{"formula": "(110)-oriented tungsten with 1.2 × 10¹⁴ hydrogen atoms/cm² added to its bare surface", "case": "recoil ejection of W from the surface, W kicked along the outward surface normal, bonded to the surface by 10 W-W and 1 W-H bonds, 1.10 Å beneath the topmost atom, 0.85 nm² supercell, T = 0 K", "xc": "r2SCAN", "mean length of its W–W bonds with the surface prior to the kick [Å]": 2.89, "bond length d_W–H to the substrate before the impulse [Å]": 2.04, "q_Bader of the kicked W (before the kick) [e]": 0.06, "average QTAIM charge of the H atoms directly bonded to it before the impulse [e]": -0.44, "average QTAIM charge of the W atoms directly bonded to it before the impulse [e]": 0.02}